tetragonal Mn₄NbP₂(001) surface (P4₂/mnm, #136), film thickness 5.4 Å by HISS (remark: doubtful: it includes the strain energy of another functional's geometry) -> surface energy 2.8 J/m2
orthorhombic La₂OSe₂(110) surface (Cmc2₁, #36), film thickness 4.0 Å by optPBE-vdW (remark: doubtful: it includes the strain energy of another functional's geometry) -> surface energy 0.7 J/m2
CaTiIr2Ge (I-4m2), (100) surface, 6.0 Å film by HSE12s (remark: doubtful: it includes the strain energy of another functional's geometry) -> surface energy 1.4 J/m2
tetragonal GaZnCuIr(100) surface (I-4m2, #119), film thickness 5.7 Å by vdW-DF-C09 (remark: doubtful: it includes the strain energy of another functional's geometry) -> surface energy 2.1 J/m2
tetragonal VNbO₅(100) surface (P4/nmm, #129), film thickness 6.8 Å by HSE06 -> surface energy 0.5 J/m2
tetragonal ZnBe₃O₄(100) surface (I-42m, #121), film thickness 10.0 Å by MS0 (remark: doubtful: it includes the strain energy of another functional's geometry) -> surface energy 3.1 J/m2
MgHg4SeTe4 (Imm2), (100) surface, 9.1 Å film by PBEsol -> surface energy 0.2 J/m2
monoclinic Ga₂V₂Nb(001) surface (C2/m, #12), film thickness 4.8 Å by HSE06 (remark: doubtful: it includes the strain energy of another functional's geometry) -> surface energy 1.6 J/m2
hexagonal Mg₄Ca₃(0001) surface (P6₃/m, #176), film thickness 8.2 Å by TM (remark: doubtful: it includes the strain energy of another functional's geometry) -> surface energy 0.7 J/m2
half-Heusler BiNiZr(110) surface, film thickness 4.4 Å by r2SCAN -> surface energy 1.1 J/m2
orthorhombic Ru₆NbHf₅(001) surface (Immm, #71), film thickness 20.3 Å by r2SCAN -> surface energy 2.3 J/m2
monoclinic PdBa₂PH(010) surface (P2₁/m, #11), film thickness 8.8 Å by LDA (remark: doubtful: it includes the strain energy of another functional's geometry) -> surface energy 0.7 J/m2
tetragonal PtCaBa(100) surface (P4/nmm, #129), film thickness 9.4 Å by PET-OMat-S (machine-learned potential) -> surface energy 0.3 J/m2
tetragonal AgPdCa₄(101) surface (P4/mcc, #124), film thickness 9.5 Å by SevenNet-0 (machine-learned potential) -> surface energy 0.3 J/m2
NbIr (P21/m), (001) surface, 14.6 Å film by SevenNet-l3i5 (machine-learned potential) -> surface energy 1.9 J/m2
α-cristobalite GeO2 (P41212), (100) surface, 12.5 Å film by r2SCAN+rVV10 -> surface energy 0.7 J/m2
tetragonal Zn₄Cu₅Ag(110) surface (P4/mmm, #123), film thickness 4.2 Å by GAM (remark: doubtful: it includes the strain energy of another functional's geometry) -> surface energy 1.1 J/m2
monoclinic TiGeN₂O(010) surface (Cc, #9), film thickness 9.0 Å by r2SCAN -> surface energy 1.5 J/m2
SC16 GaAs(001) surface, film thickness 3.5 Å by PET-OMat-S (machine-learned potential) -> surface energy 0.2 J/m2 [lab value: GaAs (zinc-blende, F-43m): surface energy 0.86 J/m² ((110) face)]
Zr2Ga (P63/mmc), (10-10) surface, 12.5 Å film by LDA (remark: doubtful: it includes the strain energy of another functional's geometry) -> surface energy 2.2 J/m2
monoclinic Ti₂Bi₂O₇(110) surface (C2/m, #12), film thickness 11.2 Å by LDA (remark: doubtful: it includes the strain energy of another functional's geometry) -> surface energy 0.7 J/m2
hexagonal perovskite CoRbCl₃(11-20) surface (P6₃/mmc, #194), film thickness 6.9 Å by PBEsol -> surface energy 0.2 J/m2
Si2C (I-4m2), (100) surface, 8.1 Å film by LDA (remark: doubtful: it includes the strain energy of another functional's geometry) -> surface energy 1.8 J/m2
tetragonal NaCsPo(100) surface (P4/nmm, #129), film thickness 8.0 Å by r2SCAN -> surface energy 0.3 J/m2